Computed values

r2SCAN+rVV10 run on Bi3OTe3 (P63/m), (0001) surface finished: electron work function = 4.14 eV
r2SCAN meta-GGA run on PtIn (#12), (010) facet finished: surface energy = 1.14 J m-2
HSE06 hybrid DFT run on SbO(AsO4) (#85) finished: computed Eg^dir = 4.00 eV, computed electronic band gap Eg with SOC included = 3.54 eV
r2SCAN meta-GGA run on Ba6Sr4V6O25 (#1) finished: volume = 17.1 A^3/atom
r2SCAN+rVV10 run on BaSc2Te4 (#62) finished: volume = 31.9 A^3/atom
r2SCAN meta-GGA run on Nb14CoAl6C7 (#176) finished: heat of formation = -0.54 eV atom⁻¹
r2SCAN meta-GGA run on VMo6S8 (#1) finished: largest local moment = 2.01 Bohr magnetons, net magnetization = 0.06 T, magnitude of the spin polarisation P at the Fermi energy = 32 %, FM stabilisation energy against the most favourable competing order = 8 meV per magnetic atom
r2SCAN meta-GGA run on VPd7Al12 (#156), spin-unpolarized finished: heat of formation = -0.65 eV atom⁻¹
r2SCAN meta-GGA run on Ba2Sr2Ca2H7Cl4F (Pccm), (121) surface finished: surface energy = 0.43 J m-2
r2SCAN meta-GGA run on ZrRhAs (#62), (101) facet finished: electron work function = 3.56 eV
r2SCAN meta-GGA run on ordered Hf0.5Zr0.5PdAu2 (#13) finished: bulk modulus B0 = 170 GPa
DFT (PBEsol) run on BiNiPd2Te3 (P3m1) finished: mass density = 9.41 g/cm^3, Fermi-level density of states = 0.44 per eV per atom
r2SCAN meta-GGA run on Nb3VO10 (#12) finished: heat of formation = -2.72 eV atom⁻¹
HSE06+D3 run on Cs5AsSe4 (P21) finished: heat of formation = -1.09 eV atom⁻¹
r2SCAN meta-GGA run on Ni5ZnGe3 (#193), (10-10) facet, spin-unpolarized finished: electron work function = 4.85 eV
r2SCAN+rVV10 run on CuAsSe (Pbcn) finished: magnetic moment = 0.00 μ_B/atom
r2SCAN meta-GGA run on cubic diamond (C) finished: magnetic moment = 0.00 μ_B/atom
learned potential, on a structure that it relaxed and DFT didn't run on Cr4C3 (#12), (31-1) facet, slab: large finished: nitrogen adsorption energy predicted by a machine-learning interatomic potential on a structure optimised by the potential rather than by DFT = -0.83 eV, oxygen adsorption energy predicted by a machine-learning interatomic potential on a structure optimised by the potential rather than by DFT = -0.23 eV, ΔΔE_ads(N − O) with both relaxation and energies from a machine-learning interatomic potential and no DFT relaxation = -0.61 eV
r2SCAN meta-GGA run on Sc3IrO (Cmcm), (010) surface finished: electron work function = 3.42 eV
r2SCAN, against HSE06's band edges run on wurtzstannite Cu2CdGeS4, H(i) finished: position of the defect's donor level below E_CBM = 0.41 eV, trap depth of the deepest defect level, relative to the nearest band edge = 0.41 eV, acceptor energy level EA measured from the top of the valence band = 1.27 eV, H⁺ interstitial formation energy at the valence band edge = 0.86 eV
r2SCAN+rVV10 run on Si2BC2P (#36), (310) facet finished: ionization energy = 5.27 eV
HSE06 hybrid DFT run on CuHg2AlTe4 (#31) finished: computed band gap = 1.01 eV
r2SCAN meta-GGA run on AcGe2 (#65) finished: magnetic moment = 0.00 μ_B/atom
r2SCAN meta-GGA run on PtAg3 (P63/mmc) finished: magnetic moment = 0.00 μ_B/atom